Calculated properties

NaAlSe2 in P-3m1 by DFT (PBEsol) => low-frequency dielectric constant 13
chalcopyrite magnesium germanium diphosphide, uniaxial strain ∥ [001]: +2.4%, transverse dimensions constant by DFT (r2SCAN) => low-frequency dielectric constant 11
tetragonal Cs2BiOF5 in I4mm, no. 107 by r2SCAN+D3(BJ)-ATM => low-frequency dielectric constant 6
monoclinic SrCa2PbTeSe3 in Pm, no. 6 by DFT (r2SCAN) => low-frequency dielectric constant 23
tetragonal AgAlSiO4 in I-4, no. 82 by DFT (PBEsol) => low-frequency dielectric constant 7
orthorhombic CdMgS2 in Pmn21, no. 31, +2.4% axial strain in the [001] direction by DFT (PBEsol) => low-frequency dielectric constant 8
hexagonal YTeF in P63mc, no. 186 by PBEsol+D3(BJ) (remark: doubtful) => low-frequency dielectric constant 15
monoclinic K2PbSTe in P21/m, no. 11, [100]–[010] shear strain: +1.2% by DFT (r2SCAN) => low-frequency dielectric constant 9